Computed values

Calculations on Tc on In's site in bixbyite In2O3 in Ia-3 (charge +3, spin 1/2, on the In site with 6 O at a mean 2.19 Å, about C2 symmetry, nucleus: In with 5 O at 2.08 to 2.20 Å, 3.48 Å from the atom with the most spin, mean of 2 alike) with r2SCAN on HSE06 geometries (remark: the sign means little, as η is near 1) yield a quadrupole coupling eQVzz/h of ¹¹⁵In of 77.0 MHz.
With r2SCAN on HSE06 geometries, we obtain for aluminum replacing hafnium paired with indium replacing hafnium in monoclinic HfO2 (charge -1, spin 1/2, about C1 symmetry, nucleus: In with 6 O at 2.09 to 2.37 Å, part of the defect, 2.66 Å from the atom with the most spin) (remark: this charge is never the stable one) a quadrupole coupling eQVzz/h of ¹¹⁵In of 274 MHz and a net spin on the atom (in its Voronoi cell) of 0.005 electrons.
With HSE06 hybrid DFT, we obtain for copper replacing zinc paired with indium replacing zinc in B4 ZnO (charge +1, spin 1/2, about C1 symmetry, nucleus: In with 4 O at 2.03 to 2.06 Å, part of the defect, 3.39 Å from the atom with the most spin) a quadrupole coupling eQVzz/h of ¹¹⁵In of -69.3 MHz, a field-gradient asymmetry η of 0.82 and a net spin on the atom (in its Voronoi cell) of 0.000 electrons.